## polar orthorhombic (Pca21) ZrO2 with V on 3.12% of the cation sites and N on 1.56% of the anion sites, stress-free, one quasi-random Zr31VO63N cell, uniform polarization reversal with oxygen crossing the cation planes, through Pbcm
HSE06 on r²SCAN+rVV10 geometries results
calculated band gap (at the transition state): 3.8 eV

## P42/nmc-phase ZrO2 with 3.12% Sr cation substitution, charge-compensated by vacancies on 1.56% of O sites, plus uncompensated vacancies on another 3.12% of O sites, stress-free, one quasi-random Zr31SrO61 cell
HSE06 on r²SCAN+rVV10 geometries results
remark: not checked against measurements
calculated band gap (counting any defect levels): 2.0 eV